zirconium trialuminide [I4/mmm, no. 139], randomly distributed Al_Zr substitutional defects, D023 phase, concentration of 12% on the Zr sublattice, or 2.9 per 100 total lattice sites; PBEsol; typical distance from Zr to the nearest Zr 3.97 Å; typical distance from Zr to the nearest Al 2.82 Å; typical distance from Al to the nearest Al 2.80 Å
ZrSi [Cmcm], randomly placed Zr vacancies, 6.2 per 100 lattice sites, or 12% of the Zr sites; PBEsol; typical distance from Zr to the nearest Zr 3.35 Å; typical distance from Zr to the nearest Si 2.70 Å; typical distance from Si to the nearest Si 2.42 Å